Within HSE12, Sb substituting for Si (next to 2 Ag and 1 Si) in Y3Ag2Si4 (space group C2/m) (1 in 12) is found to have a N(E) within ~0.4 eV of E_F of 0.261 states/eV per atom.
A rhodium-for-cobalt substitution (11-fold site) in rhombohedral Zn2Co3Ge2 (space group R-3m, #166) (sublattice concentration 1/12) was studied in MS-PBEl (remark: doubtful: it includes the strain energy of another functional's geometry), where its substitutional energy equals -0.60 eV.
Within DFT-r2SCAN, the (010) surface of Zn2SeTe (space group Cm) (8.3 Å film) is found to have an ionization energy of 5.69 eV.
Within HISS, La4Y4Bi3Sb (space group I4mm) is found to have a N(E) within ~0.4 eV of E_F of 0.626 states/eV per atom and a ΔH_mix relative to LaYBi (P4/nmm) and LaYSb (P4/nmm) of 1.173 meV per atom.
Within DFT-PBEsol, monoclinic MoHfTi2C4 (space group C2/m, #12) is found to have a N(E) within ~0.2 eV of E_F of 0.325 states/eV per atom, an isotropic shear modulus μ (Hill approximation) of 202.4 GPa, a modulus of elasticity (Hill average) of 490.6 GPa, a VRH Poisson's ratio of 0.212, a longitudinal wave velocity of the polycrystalline aggregate of 8.176 km/s and a transverse elastic wave velocity in the polycrystal of 4.942 km/s.
V4AuCuC2 (space group P-6m2) was studied in DFT-PBEsol, where its N(E) within ~0.2 eV of E_F equals 0.667 states/eV per atom, its isotropic shear modulus μ (Hill approximation) equals 87.81 GPa, its modulus of elasticity (Hill average) equals 230.1 GPa, its single-crystal elastic constant C11 equals 351.1 GPa, its single-crystal elastic constant C12 equals 135.2 GPa and its single-crystal elastic constant C13 equals 135.4 GPa.
Within MACE-MPA-0 (machine-learned potential), a neutral O interstitial in RbO8 (space group P4/mmm) (36-atom cell, O-rich) (remark: doubtful: it includes the strain energy of another functional's geometry) is found to have a formation energy of 0.91 eV.
Within TASK, a neutral sulfur vacancy (site 4 of 4) in trigonal PtHf2S4Se2 (space group P3m1, #156) (calculated in a cell of 36 atoms) is found to have a net magnetic moment of the simulation cell (spin only) of 2 μ_B and a largest local spin magnetic moment μ_spin of 0.297 μ_B.
A free-standing 2D crystal of tetragonal PH4I (space group P4/nmm, #129) (3 layers thick) was studied in r2SCAN+D3(BJ), where its electron affinity χ equals 3.41 eV.
Within DFT-r2SCAN, a chlorine-for-tellurium substitution in D4 AgSbTe2 (12.5% Cl doping) is found to have an a of 12.16 angstrom.
tetragonal AlZn2Y2 (space group P4/mbm, #127) was studied in rMS-RPBEl (remark: doubtful: it includes the strain energy of another functional's geometry), where its ΔH_f equals -0.41 eV/atom.
An iodine-for-sulfur substitution (site 3 of 3) in monoclinic Cd3MgS3Se (space group Pm, #6) (sublattice concentration 1/12) was studied in PET-OMAD-S (machine-learned potential), where its substitutional energy equals 0.82 eV.
Within DFT-r2SCAN, a neutral oxygen vacancy (next to 1 Fe) in orthorhombic FeSr4SbO8 (space group Cmmm, #65) (pure-element reservoirs, 28-atom supercell) (remark: not the ground state) is found to have a formation energy of 5.00 eV.
Within DFT-r2SCAN, a tantalum-for-zirconium substitution (next to 8 In and 4 Zr) in tetragonal In3AuZr4 (space group P4/mmm, #123) (sublattice concentration 1/16) is found to have a N(E) within ~0.4 eV of E_F of 0.621 states/eV per atom.
Within DFT (LDA), a lead-for-gallium substitution (site 1 of 8) in trigonal Ga8TeSe4S3 (space group P3m1, #156) (sublattice concentration 1/24) is found to have a computed HOMO-LUMO energy gap ΔE_HL of 0.000 eV.
A neutral boron-on-nickel antisite defect in rhombohedral Ni3Mg2B (space group R-3m, #166) (pure-element reservoirs, 24-atom supercell) was studied in r2SCAN+rVV10 (remark: doubtful: it includes the strain energy of another functional's geometry), where its formation energy equals 0.94 eV.
Within r2SCAN+D3(BJ), tetragonal ZnPdYGe2 (space group I-4m2, #119) is found to have a N(E) within ~0.4 eV of E_F of 0.203 states/eV per atom.
Within HSE12s, the (1 0 0) surface of tetragonal CuAu3 (space group I4/mmm, #139) (4.0 Å thick layer) is found to have a N(E) within ~0.2 eV of E_F of 0.268 states/eV per atom.
Within optB88-vdW, the neutral silicon self-interstitial in tetragonal Ag2YSi2 (space group I4/mmm, #139) (calculated in a cell of 25 atoms) is found to have a N(E) within ~0.4 eV of E_F of 0.250 states/eV per atom.
SnSi3As4S4 (space group P1) was studied in rev-vdW-DF2, where its ΔH_f equals -0.29 eV/atom.
A sheet of W2S2SeTe (space group Cm) (2 layers) was studied in r2SCAN+D3(BJ), where its hole effective mass (harmonic mean over directions) equals 1.786 m_0.
Within DFT-PBEsol, the (11-20) surface of trigonal Th2N2S (space group P-3m1, #164) (8.0 Å thick layer) is found to have an ionization energy of 3.75 eV.
Within rev-vdW-DF2, triclinic Ga2InSc6Al3N12 (space group P-1, #2) (remark: doubtful: the cell isn't fully relaxed) is found to have an electron band mass of 0.46 m_0.
Within MACE-MPA-0 (machine-learned potential), a neutral Bi-on-La antisite in Rb2LaBiS4 (space group P2/m) (32-atom cell, from the pure elements) is found to have a formation energy of 4.53 eV.